DFT results

When LaRhPdSn [P-6m2] is calculated with r²SCAN, the ρλ product along the least favorable axis is 29.4 ×10⁻¹⁶ Ω m².
We ran r2SCAN+rVV10 shifted to the HSE06 gap on C₁₂H₁₂O₃S [P-1, triclinic] and found that its refractive index in the long-wavelength limit is 1.77, its ε_∞ is 3.14, its refractive index at a wavelength of 589 nm is 1.82, its long-wavelength Δn is 0.315, its Δn at 589 nm is 0.372 and its Abbe number (ν_d) is 21.
When MoCrCo2 [P4/mmm] is calculated with r²SCAN, the Cr–Co nearest-neighbor distance is 2.57 Å and the Mo–Co nearest-neighbor distance is 2.57 Å.
We ran r²SCAN on Sr3Ir4Sn13 [Pm-3n] and found that its formation energy per atom is -0.46 eV per atom.